Compound; Symmetry; Case; Theory; Remark; Spin-up minus spin-down p occupation in the atom's PAW sphere [electrons]
monoclinic ZrO₂; -; vacancy-lanthanum pair (V(O)–La(Zr)), charge -2, spin 1/2, on the O site with 3 Zr at a mean 2.09 Å, about C1 symmetry, nucleus: O with 3 Zr at 2.06 to 2.14 Å, 3.72 Å from the atom with the most spin; HSE; -; 0.012
alpha-quartz SiO2; P3221; N on O's site next to interstitial Na, charge +1, spin 1/2, about C1 symmetry, nucleus: O with 2 Si at 1.61 Å, 2.67 Å from the atom with the most spin; HSE; -; 0.020
HfZrO4; Pc; Zn on Hf's site, polar orthorhombic phase, Hf and Zr in alternate (001) planes, charge -1, spin 1/2, about C1 symmetry, nucleus: O with 1 Zn at 2.09 Å, 1 Hf at 2.26 Å and 1 Zr at 2.28 Å, with the most spin; HSE; this charge is never the stable one; 0.683
orthorhombic HfO₂; No. 29; vacancy-magnesium pair (V(O)–Mg(Hf)), charge +1, spin 1/2, on the O site with 3 Hf at a mean 2.10 Å, about C1 symmetry, nucleus: O with 4 Hf at 2.14 to 2.21 Å, 2.69 Å from the atom with the most spin; HSE; "this charge is never the stable one; the electron may be partly the host's own"; 0.022
cubic Y₂O₃; -; oxygen-oxygen pair (Oᵢ–Oᵢ), charge +1, spin 1/2, about C1 symmetry, nucleus: O with 1 O at 1.32 Å and 2 Y at 2.30 to 2.32 Å, part of the defect and with the most spin; HSE; -; 0.462
AlN; -; strontium replacing aluminum (Sr(Al)), charge +2, spin 3/2, about Cs symmetry, nucleus: N with 4 Al at 1.87 to 1.89 Å, 2.78 Å from the atom with the most spin; HSE; the ground state is unsure; 0.053
MgO; -; scandium-aluminum pair (Sc(Mg)–Al(Mg)), charge +1, spin 1/2, about C2v symmetry, nucleus: O with 1 Al at 1.93 Å, 4 Mg at 2.05 to 2.35 Å and 1 Sc at 2.20 Å, 2.2 Å from the atom with the most spin, mean of 2 alike; HSE; -; 0.006
alpha-Al2O3; R-3c; interstitial Ir, charge +2, spin 1/2, about Ci symmetry, nucleus: O with 4 Al at 1.85 to 1.99 Å, 4.68 Å from the atom with the most spin, mean of 2 alike; HSE; -; 0.004